According to r2SCAN meta-GGA, ordered Hf0.5Ti0.5Rh3 (space group P4/mmm, tetragonal) ((001)-plane biaxial strain: -2.4%) has an ε_⊥ (normal to the (001) plane) of 2.536 %.
According to DFT (PBEsol), Fe3Al (space group I4/mmm) (-2% biaxial strain in the (001) plane) has an ε_⊥ (normal to the (001) plane) of 4.295 %.
According to r2SCAN meta-GGA, ZrCo2Ge3 (space group I4/mmm, tetragonal) ((001)-plane biaxial strain: -3%) has an ε_⊥ (normal to the (001) plane) of 2.527 %.
At the r2SCAN meta-GGA level, In4Al2Sb3As3 (space group P-4m2, tetragonal) ((001)-plane biaxial strain: +1.2%) shows an ε_⊥ (normal to the (001) plane) of -1.249 %.
According to r2SCAN+rVV10, CuSn3O4 (space group P4mm, tetragonal) ((001)-plane biaxial strain: -1%) has an ε_⊥ (normal to the (001) plane) of 0.820 %.
According to DFT (PBEsol), HfFePd6 (space group P4/mmm, tetragonal) ((001)-plane biaxial strain: -2.4%) has an ε_⊥ (normal to the (001) plane) of 2.800 %.
According to DFT (PBEsol), GdAgOSe (space group P4/nmm) (+4.5% biaxial strain in the (001) plane) has an ε_⊥ (normal to the (001) plane) of -5.305 %.
According to DFT (PBEsol), EuCo4P3 (space group P4/mmm, tetragonal) ((001)-plane biaxial strain: +1%) has an ε_⊥ (normal to the (001) plane) of -1.565 %.
According to HSE06 hybrid DFT, ordered Mg0.4Hg0.6Te (space group I-4m2, tetragonal) ((001)-plane biaxial strain: +0.8%) has an ε_⊥ (normal to the (001) plane) of -1.077 %.
According to r2SCAN meta-GGA, Sn2Si5C (space group I-4, tetragonal) ((001)-plane biaxial strain: +2.4%) has an ε_⊥ (normal to the (001) plane) of -2.191 %.
According to HSE06 hybrid DFT, chalcopyrite copper aluminum ditelluride ((001)-plane biaxial strain: -3%) has an ε_⊥ (normal to the (001) plane) of 3.108 %.
At the r2SCAN meta-GGA level, LiCo2SbSe4 (space group I-42m, tetragonal) ((001)-plane biaxial strain: -0.5%) shows an ε_⊥ (normal to the (001) plane) of 0.664 %.
At the DFT (PBEsol) level, MnAu4Mg3 (space group I4/mmm, tetragonal) ((001)-plane biaxial strain: +1.5%) shows an ε_⊥ (normal to the (001) plane) of -2.105 %.
At the r2SCAN meta-GGA level, HfPd2In (space group P4/mmm, tetragonal) ((001)-plane biaxial strain: +1.6%) shows an ε_⊥ (normal to the (001) plane) of -1.771 %.
At the DFT (PBEsol) level, GdMnRuGe2 (space group I-4m2, tetragonal) ((001)-plane biaxial strain: +2%) shows an ε_⊥ (normal to the (001) plane) of -1.808 %.
According to r2SCAN meta-GGA, Ta2WGe2 (space group P4/mbm, tetragonal) ((001)-plane biaxial strain: -1.5%) has an ε_⊥ (normal to the (001) plane) of 1.675 %.